formula	symmetry	case	method	remark	result
methylated amorphous SiO₂ with 2.8 Si-CH₃/nm² and 1.4 OH/nm² (model of SiOCH)	-	reaction O-H* + SiH2I2 → O-SiH2I* + HI at a full inhibitor layer of (dimethylamino)trimethylsilane (bound by SiMe3(NMe2) + H* → SiC3H9* + C2H7N; 0.7 per nm²), surface cell area 1.45 nm²	ωB97M-V//r2SCAN+rVV10	not checked against measurements; one patch of a glass that a learned potential made; the slab may have a lower form	transition-state energy (relative to the separated reactants) 0.78 eV; activation barrier (from the adsorbed state) 1.42 eV; shift of the transition-state energy by the inhibitor (inhibited less uninhibited surface, each at its best site) 0.52 eV; reaction energy (from the separated reactants to the adsorbed products) -0.31 eV; reaction energy (from the separated reactants to the separated products) 0.02 eV
two-atom system of uncharged Si and W in free space	-	lowest electronic state identified	scalar-relativistic r2SCAN	-	energy of the next electron configuration found above the lowest (0.45 Å apart) 0.10 eV; energy of the next electron configuration found above the lowest (1 Å apart) 0.13 eV; energy of the next electron configuration found above the lowest (1.1 Å apart) 0.95 eV; energy of the next electron configuration found above the lowest (1.2 Å apart) 0.02 eV; energy of the next electron configuration found above the lowest (1.3 Å apart) 0.31 eV; energy of the next electron configuration found above the lowest (1.5 Å apart) 0.47 eV
gas-phase dissociative electron attachment e⁻ + GeCl4(NHMe2) → GeCl3(NHMe2) + Cl⁻	-	-	PBE0-D3(BJ)//ωB97X-D3(BJ)	not checked against measurements	thermochemical threshold energy at 0 K -0.32 eV
bare buckled-dimer Si(100), p(2×2) cell, following chlorine adsorption to 5.1 × 10¹⁴ cm⁻²	-	removal of one surface atom as SiCl2(g), 1.18 nm² supercell	r2SCAN+rVV10	not checked against measurements; an upper bound	removal energy (at the easiest site found, with any ligands taken from the surface) 5.45 eV
reaction Ti(CH3CH(CH3)O)4(g) + 5 AlH3(N(CH3)3)(g) → TiAl(s) + 4 AlH2(CH3CH(CH3)O)(g) + 5 N(CH3)3(g) + 7/2 H2(g)	-	-	RPBE//rev-vdW-DF2	this method missed its lab check, putting depositions too far uphill	electronic reaction energy 2.40 eV; reaction free energy with each gas at 1 bar (200 °C) -2.52 eV; reaction free energy with each gas at 1 bar (300 °C) -3.44 eV; reaction free energy with each gas at 1 bar (400 °C) -4.37 eV
Si0.5Ge0.5(100)-(2×1), with one Cl on each dimer atom, after replacing 4.9 Cl per nm² by F	-	1.23 nm² cell	r2SCAN+rVV10	a rebuilt layer, which a real surface needn't reach; from a provisional projection; one random arrangement of the alloy	mean ICOHP of the intact back bonds to Ge, Si before the modification (surface Si bonded to 1 F of the added atoms) -5.27 eV; mean ICOHP of the intact back bonds to Ge, Si after the modification (surface Si bonded to 1 F of the added atoms) -4.87 eV
CH₃C(C)CCH₃* on Ru(0001)	-	-	rev-vdW-DF2	-	net Bader charge on the adsorbate -0.73 e; work function change on adsorption (one adsorbate per 1.02 nm²) -0.78 eV; highest harmonic wavenumber of the adsorbate 3027 cm-1
monoclinic hafnium(IV) oxide	-	Mn substitutional on Hf (Mn_Hf), total magnetic moment 3 μB for q = 0 and 4 μB for q = -1	r2SCAN + one-dimensional multiphonon theory with HSE06 coupling	from an extrapolated curve; such values missed their lab check badly, and real capture can be far faster	direct multiphonon capture cross-section at 300 K (electron capture at charge 0) 1.2e-20 cm²
gas-phase reaction BiH2(OH) → BiH2 + OH	-	-	a collision-limit estimate on CCSD(T)//PBE0-D3(BJ)	not checked against measurements	log10 of an upper bound on the high-pressure rate constant in s⁻¹ (200 °C) -13.3; log10 of an upper bound on the high-pressure rate constant in s⁻¹ (300 °C) -8.0; log10 of an upper bound on the high-pressure rate constant in s⁻¹ (400 °C) -4.3
distorted, bare (100) slab of cubic TaN	-	Si atom (in SiH2; bonded to 2 H, and to N and 2 Ta of the surface) of reacted trisilylamine (split into SiH2 (on N and Ta), 3 × H (on Ta) and H4NSi2 (on N and Ta)), areal coverage of 0.65 per square nanometer	r2SCAN+rVV10	the thin slab distorts; the surface is metastable, as it has a lower form; other products may be lower	shortest bond length Si-H 1.49 Å; longest bond length Si-H 1.71 Å; bond length Si-N (to the surface) 1.77 Å; shortest bond length Si-Ta (to the surface) 2.61 Å; longest bond length Si-Ta (to the surface) 2.68 Å; height above the adsorbate-free surface's top heavy atom 1.3 Å
cyclo[CH(CH2CH3)CH2CH2CH2CH2] adsorbed on Rh(111)	-	-	rev-vdW-DF2	this method missed its lab check on binding energies	harmonic free energy of adsorption at 10 Pa (200 °C) 0.33 eV; harmonic free energy of adsorption at 10 Pa (300 °C) 0.59 eV; harmonic free energy of adsorption at 10 Pa (400 °C) 0.84 eV
zincblende indium monophosphide	F-43m, cubic	Co substitutional on In (Co_In), q = -1, 3 unpaired spins	HSE06 (partly with r2SCAN force constants) + T-matrix	not checked against measurements; the defect's scattering is probably a little low; a weak resonance can come from the cell's size; leaves out scattering by the defect's spin or reorientation	resonant phonon-scattering frequency 3.0 THz